Simulation summary

intermetallic Ru2CoCu5 (P3m1, #156) | PBEsol | E_form: 0.17 eV per atom
indium gallium aluminum phosphide (InGa3Al3P7) (R3m, #160) | PBEsol | E_form: -0.44 eV per atom
zinc cadmium tantalum nitride (ZnCdTaN3) (Cm, #8) | SevenNet-0+D3(BJ) (machine-learned potential) | E_form: -0.44 eV per atom
zirconium titanium tungsten telluride (ZrTiWTe6) (P-31c, #163) | PET-MAD-S 1.6 (machine-learned potential) (remark: doubtful: it includes the strain energy of another functional's geometry) | E_form: -0.57 eV per atom